DFT results

compound; space group; case; functional; remark; result
MoSe2; -; sheet, +2.25% biaxial strain in its plane; Stillinger-Weber (force field); -; "strain-induced change in total energy 12.85 meV/atom; avg. in-plane σ2D (tension > 0) 2.753 N/m"
Cu5NiSn2; Pmm2; under uniaxial strain of +2.4% in the [001] direction; r2SCAN meta-GGA; doubtful; strain-induced change in total energy 2.137 meV/atom
sodium hexachloroniobate (NaNbCl6); -; 2D sheet, +1.5% in-plane biaxial strain; r2SCAN+D3(BJ)-ATM; -; "strain-induced change in total energy 0.737 meV/atom; avg. in-plane σ2D (tension > 0) 0.277 N/m"
GeSi7; C2/m; -1.5% biaxial strain in the (010) plane; r2SCAN meta-GGA; -; "strain-induced change in total energy 6.441 meV/atom; average of the two in-plane principal stresses (tension taken as positive) -3.373 GPa"
Pt2Ni2GeSi3; Pm; under biaxial strain of +1% in the (100) plane; MACE-MPA-0 (machine-learned potential); -; "strain-induced change in total energy 1.755 meV/atom; average of the two in-plane principal stresses (tension taken as positive) 1.958 GPa"
hexagonal-diamond germanium; -; under biaxial strain of -0.8% in the (10-10) plane; optB86b-vdW; -; "strain-induced change in total energy 1.442 meV/atom; average of the two in-plane principal stresses (tension taken as positive) -1.195 GPa"
silica (SiO2); Pna21; under uniaxial strain of -2.25% in the [001] direction; Tersoff (force field); -; "strain-induced change in total energy 2.275 meV/atom; axial stress under uniaxial loading (tensile positive) -2.024 GPa"
Ni2AlSb; P4mm; under biaxial strain of -3% in the (100) plane; DFT (PBE); doubtful; strain-induced change in total energy 11.27 meV/atom
Pt3S3Te2Se; -; 2D sheet, +2% in-plane biaxial strain; PET-OMAD-S (machine-learned potential); -; "strain-induced change in total energy 6.828 meV/atom; avg. in-plane σ2D (tension > 0) 1.335 N/m"
ordered Ge1.5Sn1.5N4; R-3m; under biaxial strain of +2% in the (11-20) plane; DFT (PBEsol); -; "strain-induced change in total energy 11.97 meV/atom; average of the two in-plane principal stresses (tension taken as positive) 8.321 GPa"
In2Ga2As3Sb; R3m; under uniaxial strain of -0.75% in the [0001] direction; WC; -; "strain-induced change in total energy 0.484 meV/atom; axial stress under uniaxial loading (tensile positive) -0.742 GPa"
As2Se3; C2/m; +3% biaxial strain in the (100) plane; PBE+D3(BJ); -; "strain-induced change in total energy 12.01 meV/atom; average of the two in-plane principal stresses (tension taken as positive) 2.701 GPa"
LiScCoH5; P4/nmm; under biaxial strain of -1.5% in the (001) plane; PET-OMat-S (machine-learned potential); -; "strain-induced change in total energy 1.818 meV/atom; average of the two in-plane principal stresses (tension taken as positive) -2.465 GPa"
Sb4Se3SI4; Pm; under uniaxial strain of +1% in the [100] direction; PET-OMAD-S+D3(BJ) (machine-learned potential); -; "strain-induced change in total energy 0.302 meV/atom; axial stress under uniaxial loading (tensile positive) 0.345 GPa"
marcasite FeTe2; Pnnm; -2% uniaxial strain along [010]; DFT (PBE); -; "strain-induced change in total energy 5.893 meV/atom; axial stress under uniaxial loading (tensile positive) -4.477 GPa"
TaW4Mo3; Cmmm; ε = +2% along [010], all other strain components zero; PET-OMat-S (machine-learned potential); -; "strain-induced change in total energy 8.031 meV/atom; axial stress under uniaxial loading (tensile positive) 7.762 GPa"
Ti4HfCN4; R3m; +2% uniaxial strain along [11-20]; PET-MAD-S 1.6 (machine-learned potential); -; "strain-induced change in total energy 4.538 meV/atom; axial stress under uniaxial loading (tensile positive) 7.190 GPa"
MnCo7; P4/mmm; under biaxial strain of -2.4% in the (001) plane; MEAM (force field); -; "strain-induced change in total energy 10.45 meV/atom; average of the two in-plane principal stresses (tension taken as positive) -6.431 GPa"
La2LuAlO6; C2/m; under uniaxial strain of -1.2% in the [010] direction; PET-OMat-S (machine-learned potential); -; "strain-induced change in total energy 1.225 meV/atom; axial stress under uniaxial loading (tensile positive) -2.534 GPa"
ordered Sn0.2Si0.3Ge0.5; I-4m2; under biaxial strain of +3% in the (100) plane; GFN1-xTB (tight binding); -; "strain-induced change in total energy 17.02 meV/atom; average of the two in-plane principal stresses (tension taken as positive) 3.429 GPa"
Ni3Al4; C2/m; ε = -2.4% along [100], all other strain components zero; EAM (force field); -; "strain-induced change in total energy 5.159 meV/atom; axial stress under uniaxial loading (tensile positive) -4.886 GPa"
hexagonal close-packed thallium; -; under biaxial strain of -0.5% in the (0001) plane; PET-OMAD-S (machine-learned potential); -; "strain-induced change in total energy 0.206 meV/atom; average of the two in-plane principal stresses (tension taken as positive) -0.235 GPa"
InGaAl2O6; R3; +4.5% uniaxial strain along [1-100]; MACE-MPA-0 (machine-learned potential); -; "strain-induced change in total energy 15.33 meV/atom; axial stress under uniaxial loading (tensile positive) 10.56 GPa"
ordered Hf0.5Zr0.5Se5; -; 2D sheet, +1% in-plane biaxial strain; vdW-DF-cx; -; "strain-induced change in total energy 2.070 meV/atom; avg. in-plane σ2D (tension > 0) 0.815 N/m"